DFT results

## Al₇BN₈ (Cm), Zr on the Al site, site 4b, x/a = 0.34, y/b = 0.24, z/c = 0.17
r2SCAN with HSE06 band edges results
no. of unpaired e⁻ (charge +1): 0.00
no. of unpaired e⁻ (charge 0): 1
no. of unpaired e⁻ (charge -1): 0.00

## Y₄Si₂O₇S₃ (I4₁/amd), Zr on the Y site, 16g site at (0.17, 0.42, 0.88)
HSE06 results
remark: further charges may be stable
(+1/0) defect level above the top of the valence band: 2.74 eV
(+1/0) defect level below the bottom of the conduction band: 0.79 eV
(0/−1) defect level above the top of the valence band: 3.32 eV
(0/−1) defect level below the bottom of the conduction band: 0.21 eV

## chalcopyrite AgGaS₂ (I-42d), Ag vacancy, at the defect's most favorable μ limit
r2SCAN with HSE06 band edges results
defect formation energy of the +1 charge state for EF at the valence band edge: 1.34 eV
defect formation energy of the 0 charge state for EF at the valence band edge: 1.01 eV
defect formation energy of the -1 charge state for EF at the valence band edge: 1.12 eV

## TaWTe₄(401) (Cm), outermost layer Te (out of WTe), subsurface Ta (out of TaTe) and Te
r2SCAN+rVV10 results
vacuum work function: 5.08 eV